amorphous InGaZnO4 of low density (5.24 g/cm³), In atom (bonded to 5 O; 3.08 Å from the defect) at interstitial H (charge -1; as H on metal; nearest metals Zn at 1.8 Å, In at 1.9 Å, In at 2.8 Å, Ga at 2.8 Å and In at 3.1 Å) by r²SCAN (remark: such values missed their lab check, which had only other elements; a learned potential made the glass; usually not the lowest form at this charge) => quadrupole coupling C_Q of ¹¹⁵In -227 MHz, field-gradient asymmetry η 0.49